Within GW (G₀W₀@r2SCAN), Cs2KAsO4 (Imm2) is found to have a calculated VBM–CBM gap of 5.77 eV.